DFT results

At the r2SCAN level, IrCu [R-3m] shows an atomic volume of 13.1 Å³/atom.

According to r2SCAN, ScWC2 [P6_3/mmc] has a heat of formation of -0.49 eV per atom.